First-principles data

zinc-blende CdTe in F-43m, Ru incorporated on the Cd sublattice, charge +2, atom: Cd with 4 Te at 2.81 to 2.97 Å, 4.6 Å from the defect; HSE06 ΔSCF on r2SCAN geometries (remark: such values missed their lab check, which had only other elements); E_B(Cd 3d) − E_B(Cd 3d, perfect crystal) 0.53 eV
wurtzite GaN in P63mc, complex of Cd incorporated on the Ga sublattice and a N vacancy, charge +2, atom: Cd with 3 N at 2.14 Å, part of the defect; PBEsol ΔSCF on r2SCAN geometries (remark: such values missed their lab check, which had only other elements); Cd 3d core-level binding energy shift relative to substitutional Cd on the Ga site in charge state -1 1.93 eV